r2SCAN meta-GGA run on orthorhombic YSc4Hf [Amm2, #38] finished: Y 4d PDOS per atom integrated over occupied states = 2.4, normalized first moment of the occupied Y 4d projected density of states about EF = -1.03 eV, Sc 3d PDOS per atom integrated over occupied states = 1.8, normalized first moment of the occupied Sc 3d projected density of states about EF = -0.88 eV, Hf 5d PDOS per atom integrated over occupied states = 3.2, normalized first moment of the occupied Hf 5d projected density of states about EF = -0.99 eV
r2SCAN meta-GGA run on tetragonal Mg4Rh3Pt [I4/mmm, #139] finished: density of states at the Fermi energy = 0.41 per eV per atom
r2SCAN meta-GGA run on orthorhombic LaRhS3 [Pnma, #62] finished: splitting of the top two valence bands = 0.00 eV
r2SCAN meta-GGA run on Ce2SnS5 [Pbam] finished: ⟨q_Bader⟩(Ce) = 1.90 e, ⟨q_Bader⟩(Sn) = 1.66 e, ⟨q_Bader⟩(S) = -1.09 e
r2SCAN meta-GGA run on hexagonal AgAuZn [P-6m2, #187] finished: 450 nm reflectance = 74 %, 550 nm reflectance = 81 %, 633 nm reflectance = 81 %, 650 nm reflectance = 80 %
r2SCAN meta-GGA run on In3Ga4Sn [Pmmn] finished: In 5s partial density of states at the Fermi level per eV per In atom = 0.12, In 5p partial density of states at the Fermi level per eV per In atom = 0.31, Ga 4s partial density of states at the Fermi level per eV per Ga atom = 0.087, Ga 4p partial density of states at the Fermi level per eV per Ga atom = 0.33, Sn 5s partial density of states at the Fermi level per eV per Sn atom = 0.087, Sn 5p partial density of states at the Fermi level per eV per Sn atom = 0.39
r2SCAN meta-GGA run on monoclinic MgAuGa3 [P21/m, #11] finished: 450 nm reflectance = 76 %, 550 nm reflectance = 75 %, 633 nm reflectance = 75 %, 650 nm reflectance = 75 %
r2SCAN+rVV10 run on CsAgZrSeS2 [P21/m] finished: splitting of the top two valence bands = 0.58 eV